Calculated properties

BiSb2S3 (No. 164)
functional: r²SCAN+rVV10
volume per atom: 26.4 Å^3/atom

pseudobrookite Sc2TiO5
functional: r²SCANh
remark: without LO-TO splitting
ω_max(Γ): 794 cm-1

CdGeAsP (No. 24)
functional: DD-RSH-CAM with spin-orbit coupling
theoretical electronic band gap: 1.06 eV

V2SiC (P63/mmc)
functional: r2SCAN
magnetic moment per atom: 0.00 μB per atom

strontium gold oxide (SrAuO2) (No. 12)
functional: HSE06, on the structure from r²SCAN, of the electrons alone, at long wavelengths
birefringence at the HSE06 level: 0.405
n_HSE06: 2.276

scandium indium telluride (ScInTe2) (No. 166)
functional: r²SCAN+rVV10
bulk modulus B0: 37 GPa

magnesium cadmium sulfide (MgCd3S4) (No. 215)
functional: HSE06 with spin-orbit coupling, on the junction's k-mesh
theoretical junction material's electronic gap including spin–orbit effects: 2.67 eV

copper indium gallium oxide (Cu2InGaO4) (No. 164)
functional: r2SCAN
G: 47 GPa
Young's modulus E: 127 GPa